Calculated properties

Q: What does HSE give for BeSiN2 (space group #26)?
A: The electronic permittivity is 4.23, the lowest optical vibration at Γ is 271 cm⁻¹ and the highest vibration at Γ, with the longitudinal shift is 1110 cm⁻¹.

Task: estimate the r²SCAN result for SnWO4 (space group P21/c).
Answer: electronic permittivity 5.31, lowest optical vibration at Γ 36 cm⁻¹ and highest vibration at Γ, with the longitudinal shift 895 cm⁻¹

Task: estimate the r²SCAN result for SrLaScZrO6 (space group #7).
Answer: electronic permittivity 4.42, lowest optical vibration at Γ 93 cm⁻¹ and highest vibration at Γ, with the longitudinal shift 730 cm⁻¹

Task: estimate the HSE result for MgZnNiO3 (space group #156).
Answer: electronic permittivity 3.96, lowest optical vibration at Γ 134 cm⁻¹ and highest vibration at Γ, with the longitudinal shift 666 cm⁻¹

Task: estimate the r2SCAN+U result for Li4Be3V3O12Cl (space group #218).
Answer: electronic permittivity 3.05, lowest optical vibration at Γ 105 cm⁻¹ and highest vibration at Γ, with the longitudinal shift 960 cm⁻¹

Q: What does r²SCAN give for CeTh7O16 (space group #166)?
A: The electronic permittivity is 4.80, the lowest optical vibration at Γ is 41 cm⁻¹ and the highest vibration at Γ, with the longitudinal shift is 574 cm⁻¹.

Task: estimate the HSE result for celestine (SrSO4) (space group #62).
Answer: electronic permittivity 2.59, lowest optical vibration at Γ -34 cm⁻¹ and highest vibration at Γ, with the longitudinal shift 1290 cm⁻¹

Task: estimate the HSE result for MgZr2O5 (space group Cmcm).
Answer: electronic permittivity 3.53, lowest optical vibration at Γ 82 cm⁻¹ and highest vibration at Γ, with the longitudinal shift 820 cm⁻¹

Q: What does r²SCAN give for LuYAl2O6 (space group Pmn21)?
A: The electronic permittivity is 3.83, the lowest optical vibration at Γ is 105 cm⁻¹ and the highest vibration at Γ, with the longitudinal shift is 762 cm⁻¹.

Q: What does HSE give for ScAlO3 (space group #161)?
A: The electronic permittivity is 3.68, the lowest optical vibration at Γ is 245 cm⁻¹ and the highest vibration at Γ, with the longitudinal shift is 813 cm⁻¹.

Q: What does r²SCAN give for zircon-type HfSiO4?
A: The electronic permittivity is 3.71, the lowest optical vibration at Γ is 144 cm⁻¹ and the highest vibration at Γ, with the longitudinal shift is 1110 cm⁻¹.
Experiment gives HfSiO4 (phase not stated) an electronic permittivity of 3.8.

Task: estimate the r²SCAN result for YInO3 (space group P63cm).
Answer: electronic permittivity 4.05, lowest optical vibration at Γ 76 cm⁻¹ and highest vibration at Γ, with the longitudinal shift 650 cm⁻¹

Task: estimate the r²SCAN result for Be2Te3O8 (space group #15).
Answer: electronic permittivity 3.56, lowest optical vibration at Γ 31 cm⁻¹ and highest vibration at Γ, with the longitudinal shift 931 cm⁻¹

Task: estimate the r2SCAN0 result for SrY2F8 (space group #12).
Answer: electronic permittivity 2.28, lowest optical vibration at Γ 10 cm⁻¹ and highest vibration at Γ, with the longitudinal shift 533 cm⁻¹

Task: estimate the r2SCAN+U result for BaMoO4 (space group #62).
Answer: electronic permittivity 3.25, lowest optical vibration at Γ -59 cm⁻¹ and highest vibration at Γ, with the longitudinal shift 940 cm⁻¹

Q: What does r²SCAN give for Tl4WO5 (space group #79)?
A: The electronic permittivity is 6.98, the lowest optical vibration at Γ is 39 cm⁻¹ and the highest vibration at Γ, with the longitudinal shift is 770 cm⁻¹.

Task: estimate the r²SCAN result for Ra3(AsO4)2 (space group #147).
Answer: electronic permittivity 2.69, lowest optical vibration at Γ 46 cm⁻¹ and highest vibration at Γ, with the longitudinal shift 948 cm⁻¹

Task: estimate the r²SCAN result for Ba3MgO4 (space group #167).
Answer: electronic permittivity 3.85, lowest optical vibration at Γ 54 cm⁻¹ and highest vibration at Γ, with the longitudinal shift 687 cm⁻¹

Task: estimate the r²SCAN result for BaPa2O6 (space group #12).
Answer: electronic permittivity 5.15, lowest optical vibration at Γ 27 cm⁻¹ and highest vibration at Γ, with the longitudinal shift 670 cm⁻¹

Task: estimate the HSE result for BaLa6O4(PO4)4 (space group #2).
Answer: electronic permittivity 3.23, lowest optical vibration at Γ 66 cm⁻¹ and highest vibration at Γ, with the longitudinal shift 1167 cm⁻¹

Q: What does HSE give for Sr3Al3TaSi2O14 (space group P321)?
A: The electronic permittivity is 2.94, the lowest optical vibration at Γ is 75 cm⁻¹ and the highest vibration at Γ, with the longitudinal shift is 1058 cm⁻¹.

Q: What does r²SCAN give for perovskite YScO3?
A: The electronic permittivity is 4.35, the lowest optical vibration at Γ is 96 cm⁻¹ and the highest vibration at Γ, with the longitudinal shift is 704 cm⁻¹.

Task: estimate the r²SCAN result for NaSiO(OH)3 (space group #148).
Answer: electronic permittivity 2.29

Q: What does r2SCANh give for Ca2LaSbO6 (space group #14)?
A: The electronic permittivity is 3.64, the lowest optical vibration at Γ is 51 cm⁻¹ and the highest vibration at Γ, with the longitudinal shift is 717 cm⁻¹.